Computed values

Within PBEsol, orthorhombic CsZnCd₃PAs₂ (Fmmm) (remark: doubtful: the cell and its end members may not have kept one structure) is found to have an energy of mixing ΔE_mix (reference states: CsZn₄PAs₂ and CsCd₄PAs₂, both in space group P4/mmm) of 19.14 meV/atom.

Within r²SCAN, orthorhombic Cs₂Zn₇CdP₂As₄ (Fmm2) is found to have an energy of mixing ΔE_mix (reference states: CsZn₄PAs₂ and CsCd₄PAs₂, both in space group P4/mmm) of 12.41 meV/atom.